Computed values

Task: estimate the r²SCAN+U shifted to the HSE06 gap result for orthorhombic Mg14CrVO16 in Pmmm.
Answer: computed E_onset − E_g 0.36 eV, direct-transition absorption onset at α = 10 × 10⁴ cm⁻¹ 5.18 eV, optical absorption coefficient for vertical transitions at a wavelength of 589 nm 0.00 per μm and ideal solar cell efficiency for a 0.5 μm thick absorber with direct absorption only 3.1 %

Q: What does r2SCAN give for tetragonal YScP in I4/mmm?
A: The mean atomic volume is 21.0 Å³/atom.

Q: What does r2SCAN give for cubic V6GaSb in Pm-3?
A: The ⟨q_Bader⟩(V) is 0.42 e, the ⟨q_Bader⟩(Ga) is -1.06 e and the ⟨q_Bader⟩(Sb) is -1.43 e.

Task: estimate the r2SCAN result for orthorhombic Y7Au2Te2 in Imm2.
Answer: elastic stiffness constant C44 26.7 GPa, elastic stiffness constant C55 35.3 GPa and elastic stiffness constant C66 47.3 GPa

Task: estimate the r²SCAN+rVV10 shifted to the HSE06 gap result for tetragonal CsKMg2P2 in P4mm.
Answer: refractive index at 589 nm (E ⊥ c) 2.73 and real part of the refractive index for E ∥ c at 589 nm 2.70

Task: estimate the r2SCAN result for Y5Bi2 in C2/c.
Answer: Curie temp. 206 K, mean-field critical temperature 351 K, Curie–Weiss temperature 351 K and width of the magnon spectrum 263 meV

Task: estimate the r2SCAN result for monoclinic AgSnTeO6 in C2/c.
Answer: shear modulus of elasticity 42.2 GPa, modulus of elasticity 111 GPa, Poisson ratio 0.31, ρ 6.41 g/cm3, bulk modulus of elasticity 82.4 GPa and universal anisotropy index (5G_V/G_R + K_V/K_R − 6) 1.4

Q: What does r2SCAN give for La3N2Se in Cmcm?
A: The La 5d partial density of states at the Fermi level per eV per La atom is 0.50, the La 4f partial density of states at the Fermi level per eV per La atom is 0.065, the N 2p partial density of states at the Fermi level per eV per N atom is 0.063 and the Se 4p partial density of states at the Fermi level per eV per Se atom is 0.037.

Task: estimate the r2SCAN result for hexagonal SrLuSi4N7 in P6_3mc.
Answer: number of 5d electrons per lutetium atom in filled states 1.4, centroid of the occupied Lu 5d PDOS (E_VBM = 0) -3.26 eV, number of 4f electrons per lutetium atom in filled states 14, centroid of the occupied Lu 4f PDOS (E_VBM = 0) -2.37 eV, number of 3p electrons per silicon atom in filled states 1.1 and centroid of the occupied Si 3p PDOS (E_VBM = 0) -5.07 eV

Task: estimate the r2SCAN result for tetragonal La2Rh3ZnP4 in P-4m2.
Answer: ⟨q_Bader⟩(La) 1.58 e, ⟨q_Bader⟩(Rh) -0.44 e, ⟨q_Bader⟩(Zn) 0.50 e and ⟨q_Bader⟩(P) -0.59 e

Q: What does r2SCAN give for orthorhombic MnPdCu2 in Pmmn?
A: The formation enthalpy is -0.19 eV per atom.

Task: estimate the r2SCAN result for RbIrF6 in R-3m.
Answer: average iridium spin moment with its induced spin polarisation included 2 μ_B

Task: estimate the r2SCAN result for tetragonal La2NiPt3Zn4 in P-4m2.
Answer: real dielectric function ε_1(633 nm) -6.6 and ε_2 at 633 nm 15

Q: What does r²SCAN+rVV10 give for triclinic Rb2(C6HO4Cl2)2(C6H2O4Cl2)·6H2O in P-1?
A: The average Bader volume per Rb atom is 27.1 Å^3, the average Bader volume per H atom is 1.6 Å^3, the average Bader volume per C atom is 7.1 Å^3, the average Bader volume per O atom is 16.7 Å^3 and the average Bader volume per Cl atom is 26.7 Å^3.

When BiPdSe (P213) is measured, the band gap is 0 eV (a metal, no gap).
Task: estimate the HSE06 result for cubic BiPdSe in P2_13.
Answer: bandgap calculated with spin–orbit coupling (SOC) 0.00 eV

Q: What does r2SCAN give for rhombohedral Sc8CO3S3 in R-3m?
A: The spectral extent of optical hyperbolicity is 0.00 eV and the average imaginary part of the interband relative permittivity (800–2500 nm) is 29.

Q: What does HSE06 give for K2PmErTe4 in P2/m (remark: 4f levels left out)?
A: The computed minimum direct band gap is 1.86 eV, the bandgap calculated with spin–orbit coupling (SOC) is 1.56 eV and the computed E_g^dir (with SOC) is 1.56 eV.

Task: estimate the r2SCAN result for La2AgAu in Pm.
Answer: worst-axis ρ_0λ 20.7 ×10⁻¹⁶ Ω m²

Q: What does r²SCAN+U give for Ge2MoO6 in C2/c?
A: The elastic stiffness constant C46 is -6.7 GPa.

Task: estimate the HSE06 result for NaSc2PaS6 in R3.
Answer: computed minimum direct band gap 3.03 eV, bandgap calculated with spin–orbit coupling (SOC) 2.90 eV and computed E_g^dir (with SOC) 2.94 eV

Q: What does r2SCAN give for hexagonal Cd5(AsO4)3Cl in P6_3/m?
A: The size of the Cl NMR quadrupolar coupling C_Q is 27.7 MHz and the max. NQR freq. (Cl) is 13.9 MHz.

Q: What does r2SCAN give for cubic Pa(BH4)3 in Fm-3c?
A: The number of 6d electrons per protactinium atom in filled states is 1.7, the centroid of the occupied Pa 6d PDOS (E_VBM = 0) is -7.08 eV, the number of 5f electrons per protactinium atom in filled states is 2.2, the centroid of the occupied Pa 5f PDOS (E_VBM = 0) is -0.55 eV, the number of 2p electrons per boron atom in filled states is 2.6 and the centroid of the occupied B 2p PDOS (E_VBM = 0) is -5.97 eV.

Q: What does r2SCAN give for hexagonal Mg10Zn3Ga3 in P-62m?
A: The DOS at E_F is 0.34 per eV per atom.

Q: What does r²SCAN+rVV10 give for orthorhombic SrPdSnSb in Cmcm?
A: The bare Drude plasma energy is 4.09 eV, the smallest principal Drude plasma energy ħω_p is 2.74 eV, the lowest plasmon excitation energy is 12.41 eV, the plasmonic figure of merit −ε′/ε″ at 633 nm is 0.27, the solar absorptance at zero transmittance is 42 % and the T_vis of a 10 nm film is 33 %.